{"compound": "ZnCdGeSe₄", "space_group": "I4̄", "method": "GGA-PBEsol", "CBM effective mass [m_e]": 0.11}
{"compound": "RbCl2", "space_group": "I4/mmm", "method": "GGA-PBEsol", "CBM effective mass [m_e]": 1.23}
{"compound": "zircon-type yttrium orthovanadate", "system": "-2% biaxial strain in the (100) plane", "method": "SCAN+rVV10", "CBM effective mass [m_e]": 1.12}
{"compound": "Li2Si3O7", "space_group": "Pbcm", "system": "+0.8% uniaxial strain along [100]", "method": "GGA-PBEsol", "CBM effective mass [m_e]": 0.55}